First-principles data

[r²SCAN+rVV10] a 3-atom Bi cluster on monolayer 1T-SnS2, lowest flat-lying form: shortest Bi-Bi distance within the cluster = 2.86 Å, shortest distance to a surface S atom = 2.82 Å, net Bader charge on the cluster = 0.69 e, net Hirshfeld spin moment on the cluster = 0.0 μB, adhesion energy against the free cluster frozen in this shape (positive if bound) = 1.20 eV